DFT results

Ca$_5$GaGe$_2$ (No. 140) by r2SCAN -> theoretical E$_{gap}$ 0.00 eV
BaCr$_4$S$_7$ (No. 14) by HSE06 -> theoretical E$_{gap}$ 1.56 eV
Rb$_3$KRu$_2$O$_8$ (No. 164) by HSE06 -> theoretical E$_{gap}$ 2.63 eV
Sb$_2$Se (No. 10) by HSE06 -> theoretical E$_{gap}$ 0.00 eV